hexagonal V2AlC (10-10) contact to orthorhombic LaAsTe (101) | r²SCAN+rVV10 with HSE06 band edges (remark: this method failed a lab check: a barrier's change between two metals on one substrate) | electron barrier 0.158 eV | hole barrier 0.297 eV